First-principles data

compound  space group  functional  net magnetization [μB per atom]
LiCrGeO4  P4122, no. 91  r2SCAN+U  0.0
Ni7RhAs7Se8S  P1  DFT (r2SCAN)  0.0